DFT results

Formula & Space group & Method & Remark & Result \\
\hline
Zr2TiAuC & P4/mmm & DFT-r2SCAN & - & Ti quadrupolar coupling magnitude 84.4 MHz; highest zero-field quadrupole resonance frequency of the Ti nuclei 18.1 MHz; V$_{zz}$ at the C nucleus -0.27 ×10²¹ V/m²; quadrupole asymmetry parameter for carbon 0.00 \\
spinel Co$_{2}$MnS$_{4}$ & - & DFT-r2SCAN & - & calculated direct-gap volume deformation potential a$_{V}$ 1.10 eV; d(log moment)/d(log volume) 0.35; bulk modulus 104 GPa \\
Ba2Mg6CuZn & Fm-3m & DFT-r2SCAN & - & imaginary dielectric function ε$_{2}$ (interband only) at 3 eV 9.8; imaginary dielectric function ε$_{2}$ (interband only) at 5 eV 2.2 \\
Nb$_{3}$Co$_{5}$ & Cmmm & DFT-r2SCAN & - & Curie–Weiss temperature 235 K \\
Rb$_{3}$BiPu$_{3}$S$_{8}$ & R$\bar{3}$m & r2SCAN+rVV10 & - & net spin moment 0.9 μ_B/atom \\
C$_{4}$H$_{6}$N$_{4}$O$_{3}$S$_{2}$ & P$\bar{1}$ & r2SCAN+rVV10 & - & shortest H–N distance 1.02 Å; shortest C–H distance 1.09 Å; shortest C–O distance 1.23 Å; shortest C–N distance 1.30 Å; shortest O–S distance 1.44 Å; shortest C–S distance 1.72 Å \\
SbN$_{2}$F$_{5}$ & Immm & r2SCAN+rVV10 & - & electron density-of-states effective mass 1.4 m_e; electron effective density of states (Nc) at 300 K 4.2e+19 cm⁻³; ΔE to next CB 3.48 eV; m$_{h}$* 9.2 m_e; hole DOS mass m$_{dh}$ 21 m_e; effective valence band density of states (300 K) 2.4e+21 cm⁻³ \\
CaY$_{2}$Ag$_{2}$Al$_{7}$ & R$\bar{3}$m & DFT-r2SCAN & - & Ca 3d PDOS at E$_{F}$ (states/eV/Ca atom) 0.35; Y 4d PDOS at E$_{F}$ (states/eV/Y atom) 0.90; Ag 4d PDOS at E$_{F}$ (states/eV/Ag atom) 0.041; Al 3p PDOS at E$_{F}$ (states/eV/Al atom) 0.25 \\
Mn$_{2}$Ni$_{4}$Zn$_{2}$C & I4/mmm & DFT-r2SCAN & - & net spin moment 0.0 μ_B/atom \\
K$_{2}$LaSmS$_{4}$ & P2/m & DFT-HSE06 & 4f levels left out & calculated band-gap energy 3.3 eV \\
CdMnTeO$_{6}$ & P$\bar{3}$1c & r2SCAN+U & - & V$_{zz}$ at the Cd nucleus -2.54 ×10²¹ V/m²; quadrupole asymmetry parameter for cadmium 0.00; V$_{zz}$ at the Mn nucleus 0.87 ×10²¹ V/m²; quadrupole asymmetry parameter for manganese 0.00; Mn quadrupolar coupling magnitude 6.94 MHz; highest zero-field quadrupole resonance frequency of the Mn nuclei 2.08 MHz \\
Ce$_{4}$TiO$_{4}$S$_{4}$ & C2/m & DFT-r2SCAN & - & site-projected magnetic moment of Ti 0.29 μ_B \\
Rb4HgBr6 & R-3c & r2SCAN+rVV10 & - & formation energy -1.6 eV/atom \\
Li$_{4}$PdSn & Cmcm & DFT-r2SCAN & - & formation energy -0.4 eV/atom \\
Mn$_{4}$GeS$_{8}$ & R$\bar{3}$m & DFT-r2SCAN & - & Bader volume averaged over Mn sites 9.6 Å3; Bader volume averaged over Ge sites 13.6 Å3; Bader volume averaged over S sites 24.5 Å3 \\
ZnInGaTeSe$_{3}$ & P1 & r2SCAN+rVV10 & - & bandgap pressure coefficient α$_{P}$ 57.2 meV/GPa; calculated band gap volume deformation potential -2.24 eV; calculated direct-gap volume deformation potential a$_{V}$ -2.24 eV; bulk modulus 39.2 GPa \\